Simulation summary

polar orthorhombic HfO₂ (space group 29) with a cation-site Ce fraction of 6.25%, (001) thin film, -3% epitaxial strain, one Hf₃₀Ce₂O₆₄ SQS supercell, lowest unconstrained path found for ferroelectric switching of 32 f.u. by r2SCAN+rVV10 (remark: not checked against measurements; the path passes a structure below both polar states) → ferroelectric switching barrier 33.7 meV per formula unit
dissociative ionization of gaseous TaI₅ into TaI₄ + I⁺ + 2 e⁻ by electron impact by ωB97M-V//ωB97X-D3(BJ) (remark: not checked against measurements; includes a large, rough spin-orbit shift) → Eth (thermochemical, 0 K) 11.99 eV
a-InGaZnO₄ (cooling rate 270 K/ps), In atom (bonded to 6 O; 2.92 Å from the defect) at an O vacancy holding two H (charge 0; as two H on metals; the missing O was bonded to 2 In and 1 Ga; nearest metals Ga at 1.8 Å, In at 2.3 Å, Zn at 2.8 Å, In at 2.9 Å and Zn at 3.5 Å) by DFT-r2SCAN (remark: such values missed their lab check, which had only other elements; a learned potential made the glass; includes a lasting rearrangement of the glass) → ¹¹⁵In quadrupolar coupling constant C_Q -151 MHz, quadrupolar asymmetry 0.80
amorphous InGaZnO_x (In/Ga/Zn molar ratio 1/3/6), Ga atom (bonded to 4 O; 3.65 Å from the defect) at interstitial H (charge +1; as a hydroxyl; nearest metals Zn at 2.5 Å, Zn at 2.5 Å, In at 2.7 Å, Ga at 2.9 Å and Zn at 3.0 Å) by DFT-r2SCAN (remark: not checked against measurements; a learned potential made the glass; the structure isn't a minimum in HSE06; without the cell's charged background, about 0.2 eV higher per unit of positive charge; with the core hole its sign may differ) → Ga 1s binding energy shift without final-state effects, relative to the Ga average in the defect-free film -0.10 eV, initial-state ΔBE(Ga 1s) vs. the same atom without the defect -0.01 eV
H/Si₀.₅Ge₀.₅(100)-(2×1) (two H per dimer, one on each atom), reaction GeH4 → GeH3* + H* (opening one of the surface's Si-Ge bonds), in-plane cell area 1.22 nm² by optB88-vdW//r2SCAN+rVV10 (remark: r2SCAN+rVV10 missed its lab check on barriers; one random arrangement of the alloy) → activation energy Ea referenced to the adsorbed state 1.89 eV, apparent barrier (transition state vs. separated reactants) 1.62 eV
a free-standing (001) film of 6 cation layers cut from tetragonal (P42/nmc) ZrO2, indexed on a 3.6 × 3.6 × 5.2 Å cell, at +1.5% biaxial strain, bare by r2SCAN+rVV10 (remark: not checked against measurements; it may have no barrier to the lower form; only metastable) → layer-averaged cation Bader charge (cation layer 1 from the surface, mean of top and bottom) 2.60 e, layer-averaged cation Bader charge (cation layer 2 from the surface, mean of top and bottom) 2.67 e, layer-averaged cation Bader charge (cation layer 3 from the surface, mean of top and bottom) 2.68 e
zinc-blende cadmium monosulfide, As_S defect by DFT-r2SCAN (remark: the spin is unsure) → number of unpaired electrons in the +3 charge state 0.0, number of unpaired electrons in the +2 charge state 1, number of unpaired electrons in the 0 charge state 1, number of unpaired electrons in the -1 charge state 0.0, As site-projected magnetic moment inside the PAW augmentation sphere, defect charge +2 0.27 μB
a shorted capacitor of polar (Pca21) Hf0.5Zr0.5O2 (001) between Ti-ended TiN(111) electrodes, 8 cation planes thick, ordered alloy, rock-salt TiN strained to fit the film, abrupt single-domain model, polarization counted from cubic fluorite, with 1 O added for each outermost cation at its top interface, polarized away from the top interface by HSE06 band edges on the r2SCAN+rVV10 line-up (remark: this method missed its lab check; the film became distorted at an interface) → electron Schottky barrier height with polarization pointing away from the interface 1.88 eV, electron Schottky barrier height with polarization pointing toward the interface 0.89 eV, depth of the valence-band maximum below the electrode Fermi level (P away from the interface) 3.84 eV, φBp at the interface where P points from the film into the electrode 4.83 eV
Ru(0001) under 3% of biaxial compression by r2SCAN+rVV10 → electron work function 5.3 eV
single Rh adatom at a densely packed step edge of Cu(100) by transition-state theory on RPBE with r2SCAN+rVV10's prefactor (remark: the same calculation in r2SCAN+rVV10 missed its lab check on barriers; the adatom is metastable, as it's lower once it enters or rearranges the surface; the prefactor is assumed, and may be tenfold off) → push-out rate per path for descending the step at 25 °C 46000 s⁻¹, push-out rate per path for descending the step at 100 °C 1.8e+06 s⁻¹, push-out rate per path for descending the step at 250 °C 1.2e+08 s⁻¹, push-out rate per path for descending the step at 400 °C 1.2e+09 s⁻¹
pair of neutral Ne and Tl atoms in vacuum, energetically lowest electronic state obtained by scalar-relativistic r2SCAN → ε_HOMO(R = 2 Å) -2.71 eV, ε_HOMO(R = 2.2 Å) -2.75 eV, ε_HOMO(R = 2.4 Å) -2.79 eV, ε_HOMO(R = 2.6 Å) -2.82 eV, ε_HOMO(R = 2.8 Å) -2.85 eV, ε_HOMO(R = 3 Å) -2.87 eV
polar orthorhombic (Pca21) HfO2 with Zr on 50% of the cation sites, with the dopants filling adjacent cation planes in turn, normal to the polar phase's c axis, stress-free, Hf16Zr16O64 cell, lowest unconstrained path found for polarization reversal in 32 formula units by DFT-PBEsol (remark: not checked against measurements) → ferroelectric switching barrier 56.4 meV per formula unit
gas-phase dissociative ionization e⁻ + CF2=CH → CF2 + CH⁺ + 2 e⁻, parent molecule: 2,2-difluorovinyl radical by ωB97M-V//ωB97X-D3(BJ) (remark: not checked against measurements) → Eth (thermochemical, 0 K) 15.48 eV
NiAl (nickel monoaluminide) [Pm3̄m], substitutional Ru on the Al sublattice at an anti-phase boundary on (110), shift vector 1/2[11̄1], laterally offset from the ideal fault structure by DFT-r2SCAN (remark: not checked against measurements; the reference site may not be converged) → segregation energy at the site closest to the fault plane (negative = bound) -0.448 eV
dissociation of adsorbed cyclo[CH(O)CH₂CH₂CHCHCH] into cyclo[CCHCH(O)CH₂CH₂CH]* and H* on W(110) by optB88-vdW//rev-vdW-DF2 (remark: the same calculation in rev-vdW-DF2 missed its lab check) → Ea from the adsorbed reactant 0.47 eV
restructured a-SiO₂ with OH groups after adsorption of 1.4 HCl molecules per nm², 1.45 nm² slab cell by r2SCAN+rVV10 (remark: a rebuilt layer, which a real surface needn't reach; from a provisional projection; one patch of a glass that a learned potential made) → initial-state average ICOHP of the back bonds to O left unbroken, for surface Si that gains 1 added Cl neighbours -8.71 eV, final-state average ICOHP of the unbroken back bonds to O of surface Si atoms having 1 added Cl neighbours -8.70 eV
zinc blende AlN with Mg on 4.17% of the cation sites and Sn on 4.17% of the cation sites, stress-free, one quasi-random Al44Mg2Sn2N48 cell by r2SCAN+rVV10 (remark: not checked against measurements) → relative energy (wurtzite phase = 0) 55.9 meV per formula unit
gas-phase dissociation CoMe(CO)3⁻ → CoMe(CO)2⁻ + CO by ωB97M-V//ωB97X-D3(BJ) (remark: not checked against measurements; the double hybrid and the other functionals disagree; spin-contaminated) → energy change on dissociation at 0 K 1.16 eV
gas-phase dissociative ionization e⁻ + Ru(CO)3(NMe3) → Ru(CO)2(NMe3)⁺ (rearranged) + CO + 2 e⁻ by PBE0-D3(BJ)//ωB97X-D3(BJ) (remark: not checked against measurements) → Eth (thermochemical, 0 K) 8.01 eV
ZrF₄ (bulk) [C2/c], etch reaction ZrF4(s) + 2 pyridine(g) → ZrF4(py)2(g) (py = pyridine) by RPBE//r2SCAN+rVV10 (remark: only r2SCAN+rVV10 has a lab check's verdict) → overall reaction energy, normalised to the number of atoms removed -0.70 eV
amorphous Al₂O₃ slab carrying 7.2 F atoms per nm² of surface, etch step *AlF + HF(g) → *AlF-F + H (on 1 O) (HF splitting its H-F bond), at a site with one Al that starts bonded to F at 1.78, O at 1.80, O at 1.88, O at 1.88 and O at 1.88 Å, 1.11 nm² cell by r2SCAN+rVV10 (remark: not checked against measurements; a surface atom is also pulled from its site; one patch of a glass that a learned potential made; one site of one small amorphous model; the surface is metastable, as it has a lower form) → reaction energy ΔEr (product relative to isolated reactants) -1.40 eV
Mg+Hf co-substituted AlN in the zinc blende structure (cation site fractions: Mg 12.5%, Hf 12.5%), unstressed, disorder represented by a single Al₃₆Mg₆Hf₆N₄₈ quasirandom cell by DFT-r2SCAN (remark: not checked against measurements) → a-axis lattice constant 4.482 Å
Si(001)–SiO₂ interface model 2, O atom (bonded to 2 Si at 1.62 to 1.64 Å with an angle of 145°; 3.4 Å from the defect's centre; 1.4 Å into the amorphous SiO2 from the interface) at a Si dangling bond (backed by three Si, a model of the Pb1 centre) (charge 0; spin moment 1 μB; 1.1 Å into the Si from the interface) in a stack by PBEsol ΔSCF on HSE06 geometries (remark: atoms' shifts narrowly missed their lab check; one small model of the interface; the mean of any spin-split line) → change in the same atom's O 1s binding energy on introducing the defect -0.05 eV
amorphous InGaZnO_x (In/Ga/Zn molar ratio 3/1/1), In atom (bonded to 6 O; 3.82 Å from the defect) at interstitial H (charge +1; as a hydroxyl; nearest metals Ga at 2.4 Å, Zn at 2.7 Å, Zn at 2.8 Å, Zn at 2.9 Å and Ga at 3.0 Å) by DFT-r2SCAN (remark: such values missed their lab check, which had only other elements; a learned potential made the glass) → ¹¹⁵In quadrupolar coupling constant C_Q 199 MHz, quadrupolar asymmetry 0.52
(0001) surface of AlN with three fluorine atoms for every four outermost aluminum atoms, surface F atom (bonded to 2 Al; 0.5 Å below the surface's top heavy atom; one of 6 alike) by PBEsol ΔSCF on r2SCAN+rVV10 geometries (remark: its lab check passed, but had no case like this; the slab has an unscreened polarization field) → F 1s core ionization energy (vacuum-level reference, calibrated using one measured peak) 692.04 eV
F on O's site in a stack of amorphous HfO₂ between W(110) electrodes with 6.2 more O per nm², site in the amorphous HfO₂ film with 4 Hf bonds, 9.5 Å from the electrode's outermost plane at interface 1, 8.8×10¹³ cm⁻² by DFT-r2SCAN (remark: one site in one model; the charge is unsure) → defect charge q for the Fermi level at that of the electrode 1 e
gaseous Al(NH3), name: amminealuminium by ωB97M-V//ωB97X-D3(BJ) (remark: a structure keeps a stray imaginary mode) → Al(3p) character of the hole left by vertical ionisation 95 %, share of the vertical-ionization hole orbital not accounted for by the isolated atoms' occupied shells 5 %, root-mean-square radius of the orbital emptied on vertical ionisation 2.2 Å
Mo(110) (clean surface), ordered monolayer of the carboxylic acid C9H18O2 (R-COOH → RCOO* + ½ H2, R = octyl), 4.77 molecules/nm², 1 per cell by BEEF-vdW on rev-vdW-DF2 geometries (remark: not checked against measurements) → work function of the bare surface 4.79 eV
gaseous TiMe2, name: dimethyltitanium by ωB97M-V//ωB97X-D3(BJ) (remark: spin-contaminated) → energy change on structural relaxation of the anion after vertical electron attachment -0.02 eV
ZrGe₂ (zirconium digermanide) [Cmcm], crystal structure from r2SCAN, cell edges c, a, b in order of increasing length by HSE06 + Boltzmann transport with a constant mean free path (remark: not checked against measurements) → transverse orbital magnetoresistance Δρ/ρ at Bλ = 100 T nm (averaged over three axes) 3.0 %, transverse orbital magnetoresistance Δρ/ρ at Bλ = 1000 T nm (averaged over three axes) 74 %, orbital magnetoresistance with field parallel to current (average of three axes, B times mean free path = 100 T nm) 1.7 %, orbital magnetoresistance with field parallel to current (average of three axes, B times mean free path = 1000 T nm) 38 %
sublimation 1/2 Ga2(OtBu)2(Me)2Cl2(s) → GaC5ClH12O(g), molecular solid crystallizing in P21/c, primitive cell containing 2 formula units by PBE0-D4//rev-vdW-DF2 (remark: the same calculation in rev-vdW-DF2 missed its lab check on differences between like compounds) → E_sub (no ZPE or thermal corrections) 161.5 kJ/mol, enthalpy of sublimation at 298 K, estimated as the static sublimation energy minus 2RT 156.5 kJ/mol
solid Al(CH2SiMe3)3 (CH2SiMe3 has SMILES C[Si](C)(C)[CH2-]), molecular crystal, space group P-1, 2 formula units per primitive cell, hypothetical packing copied from the In analogue by rev-vdW-DF2 → mass per unit volume 1.073 g/cm³